First-principles data

According to r2SCAN+rVV10, a single Mo adatom on Cu(100) with 0.25 ML Ge substituted into the top layer (remark: the adatom is metastable, as it's lower once it enters or rearranges the surface; the added element's arrangement is assumed) has a closest Ge separation at the energetically most favourable adsorption site of 2.56 Å, an adsorption height at the most stable site, measured from the clean surface's topmost atom of 1.75 Å, a Bader charge in the ground-state adsorption site of 0.39 e and an adatom spin moment magnitude (Hirshfeld) at the preferred adsorption site of 3.86 μ_B. At the DFT (PBEsol) level, a single Cu adatom on Ru(0001) with 0.25 ML Ge substituted into the top layer (remark: the added element's arrangement is assumed) shows a closest Ge separation at the diffusion saddle point (lowest-barrier hop) of 2.36 Å, an adatom height at the transition state of the easiest hop, relative to the clean surface's outermost atom of 1.68 Å, a Bader charge in the transition state (TS) of the easiest hop of 0.04 e and an absolute Hirshfeld spin moment of the adatom at the saddle point of the easiest hop of 0.00 μ_B.